Simulation summary

According to r2SCAN meta-GGA, Li₄BaNi [P4/nbm] has a net magnetization of 0.00 Bohr magnetons per atom. At the r2SCAN meta-GGA level, Cu₃Te₂ [P4/nmm] shows a net magnetization of 0.00 Bohr magnetons per atom. According to r2SCAN meta-GGA, Li5SiN3 [C2221] has a net magnetization of 0.00 Bohr magnetons per atom. According to vdW-DF3-opt2, RhSeI [P6₃mc] has a net magnetization of 0.00 Bohr magnetons per atom. According to r2SCAN meta-GGA, Pb₂MgGe₂O₇ [P4̄2₁m] has a net magnetization of 0.00 Bohr magnetons per atom. According to r2SCAN+rVV10, Na₂Hf₃Pd₅ [P4mm] has a net magnetization of 0.00 Bohr magnetons per atom. According to r2SCAN meta-GGA, TmRuSi [P4/nmm] (remark: 4f moments left out) has a net magnetization of 0.00 Bohr magnetons per atom. According to r2SCAN meta-GGA, MoRuAs₂ [P2₁/m] has a net magnetization of 0.00 Bohr magnetons per atom. According to r2SCAN+U, braunite (Mn₇SiO₁₂) (remark: the magnetic order is undecided) has a net magnetization of 1.45 Bohr magnetons per atom. At the DFT (PBEsol) level, ThIr [Cmcm] shows a net magnetization of 0.00 Bohr magnetons per atom. At the r2SCAN+rVV10 level, K₂PtF₆ [Fm3̄m] shows a net magnetization of 0.00 Bohr magnetons per atom. At the r2SCAN meta-GGA level, SnNbS₂ [P6̄m2] shows a net magnetization of 0.00 Bohr magnetons per atom.